Calculated properties

compound; theory; d_min(B–Rh), adsorbate B to surface Rh [Å]; d_min(C–Rh), adsorbate C to surface Rh [Å]; d_min(O–Rh), adsorbate O to surface Rh [Å]; r(B–O) within the adsorbate [Å]; length of the longest O-C bond within the adsorbed species [Å]; longest intra-adsorbate C-C bond length [Å]
BOC(CF3)(CHC(CF3)(O))/Rh(100); rev-vdW-DF2; 2.13; 2.08; 2.07; 1.40; 1.41; 1.54